First-principles data

| crystal | space group | case | method | defect formation enthalpy ΔHf [eV] |
|---|---|---|---|---|
| Ca2NH | Fd-3m, No. 227 | neutral H self-interstitial, 32 atoms per supercell, pure elements as reference | SevenNet-0+D3(BJ) (machine-learned potential) | -0.15 |
| Pt2MnTa | P4/mmm, No. 123 | neutral Ta vacancy, 32 atoms per supercell, pure elements as reference | r2SCAN | 0.96 |